HfZrO4 (P-1), Sr on Hf's site, an ordered alloy by DFT-HSE06 => nearest-neighbour distance d$_{NN}$ of Sr (neighbour: O), charge 0 2.28 Å, displacement of Sr from the lattice site in charge state 0 0.18 Å, nearest-neighbour distance d$_{NN}$ of Sr (neighbour: O), charge -2 2.27 Å, displacement of Sr from the lattice site in charge state -2 0.10 Å